Calculated properties

C1 Cd1 Si1 Te1 (R3m), (11-20) slab, 3.9 Å slab; DFT-r2SCAN; mean distance to the nearest neighbour: 2.034 Å; distance between the film's outermost nuclei: 2.156 Å; shortest distance between two atoms: 1.726 Å
Al2Se3 (dialuminum triselenide) (R3), neutral aluminum vacancy (3-fold site), 30-atom simulation cell; AM05; theoretical gap between filled and empty levels: 0.000 eV
Cu1 Ni1 (P-6m2); DFT-PBEsol; net moment: 0.08 μB per atom
Al3 Ga4 In1 O12 (R3); DFT-PBEsol; mean electron mass: 0.26 electron masses
ullmannite nickel antimonide sulfide, (001) slab, 11.7 Å slab; DFT-r2SCAN; work function: 4.80 eV
4H-stannic sulfide (P63mc), freestanding sheet, 3-layer stack; PBEsol+D3(BJ) (remark: doubtful); ionization potential: 6.41 eV [measured: SnS2 (P-3m1): ionisation energy = 6.44 eV (single crystal, 300 K, slight surface contamination, possible band bending, XPS)]
Ge1 Si1 Ti2 (Pmn21), (100) slab, 5.5 Å slab; DFT-r2SCAN; mean distance to the nearest neighbour: 2.488 Å; distance between the film's outermost nuclei: 4.039 Å; shortest distance between two atoms: 2.423 Å
Ge1 Si1 (Cm), neutral silicon-on-germanium antisite defect (site 3 of 5), Ge-rich limit, 30-atom supercell; rev-vdW-DF2 (remark: doubtful: it includes the strain energy of another functional's geometry); defect formation energy: -0.05 eV
MgAl2H8 (magnesium tetrahydroaluminate), freestanding sheet; DFT-r2SCAN; theoretical widest gap near the Fermi level: 5.343 eV; theoretical gap between filled and empty levels: 5.343 eV
NbWS4 (P-6m2), P substituting for S (next to 3 W), 25% P; PBE+D3(BJ); density of states within about 0.4 eV of the Fermi level: 0.169 states/eV per atom
wurtzite cadmium(II) telluride; DFT-PBEsol; energy of formation: -0.38 eV per atom [measured: CdTe (ZnS type, F-43m): formation enthalpy = -102.5 kJ/mol (298 K)]
Ge2 Hf1 Si2 Ti1 (F222), (110) slab, 8.7 Å slab; r2SCAN+SOC (remark: doubtful: it includes the strain energy of another functional's geometry); surface energy: 1.91 J/m²
GaCCl (P-3m1), neutral Cl-on-C antisite, 24-atom cell, from the pure elements; rev-vdW-DF2; defect formation energy: 0.66 eV
AlB2-type MgB2 (P6/mmm); PBE+D3(BJ); density of states within about 0.4 eV of the Fermi level: 0.225 states/eV per atom
Pd7Ga3 (C2/m), In substituting for Pd (site 4 of 4), 14.3% In; DFT-r2SCAN; lattice constant a: 13.99 Å; lattice constant b: 4.215 Å; lattice constant c: 5.453 Å; mean distance from the doped site to its 13 nearest neighbours: 2.885 Å; change in volume per atom: 3.917 %
O4 Ti1 W1 (Pmma), (100) slab, 3.9 Å slab; DFT-r2SCAN; surface energy: 0.75 J/m²
B3 In1 P2 Sb2 (R3m), substitutional cadmium on the indium site, sublattice concentration 1/4; PET-OMat-S+D3(BJ) (machine-learned potential); substitution energy: 0.23 eV
CdTeMoO6 (P-421m), sheet, 2 layers; PBE+D3(BJ); electron affinity: 4.93 eV
As3 In4 P1 (Pmm2); DFT-PBE; energy of formation: -0.24 eV per atom
S6 Sc1 Ta1 (Pm); DFT-r2SCAN; theoretical band gap: 0.00 eV
Al1 As1 Ga2 In1 Sb3 (Pm); revPBE+D3(BJ); energy of formation: -0.04 eV per atom
Au2InSn (Pmn21), (100) surface, 6.1 Å film; DFT-PBE (remark: doubtful: it includes the strain energy of another functional's geometry); surface energy: 0.72 J/m²
S1 Te2 Zn3 (P3m1), (11-20) slab, 6.2 Å slab; DFT-PBEsol; theoretical band gap: 1.70 eV
Cd1 F6 Pt1 (R-3), substitutional gallium on the cadmium site, sublattice concentration 1/4; HSE06@PBE (remark: doubtful); net spin moment of the cell: 1 μB